Calculated properties

According to SevenNet-l3i5 (machine-learned potential), CuAu-ordered InGaSb2 [P-4m2] has a polycrystalline shear wave velocity of 1.663 km/s and a Debye temperature ΘD from the average sound velocity of 172.3 K.

According to DFT (LDA), In3P2As [Imm2, No. 44] has a polycrystalline shear wave velocity of 2.490 km/s and a Debye temperature ΘD from the average sound velocity of 280.1 K.